DFT results

- MgMnTeO<sub>6</sub> [P312], neutral Te self-interstitial, cell size N<sub>atoms</sub> = 27: DFT (PBEsol) (remark: not the ground state) calculated energy gap between occupied and unoccupied states 0.000 eV
- HfZr<sub>2</sub>O [C2/c]: DFT (PBEsol) DOS within ~0.4 eV of E<sub>F</sub> 0.558 states/eV per atom, ΔE<sub>mix</sub> vs. R-3c Zr<sub>3</sub>O and R-3c Hf<sub>3</sub>O 2.496 meV per atom
- ScZr<sub>3</sub>Cu<sub>4</sub> [P4/mmm], (110) face, d<sub>slab</sub> = 11.3 Å: DFT (PBEsol) surface energy σ 1.69 J m-2
- Mn4GeS8, (001) film, about 14 Å thick (on the ordered crystal's own axes): optB88-vdW vacuum work function 4.99 eV